β-Ga2O3 [C2/m], Rh on Ga's site, on the Ga site with 6 O neighbours at a mean 2.00 Å, net spin 2 μB at charge +2 and 1 μB at charge +1 by r²SCAN (remark: one charge would lose its carrier to a band; such barriers missed their lab check, and real ones can be far lower) -> classical electron capture barrier at charge +2 from the configuration coordinate diagram 2.23 eV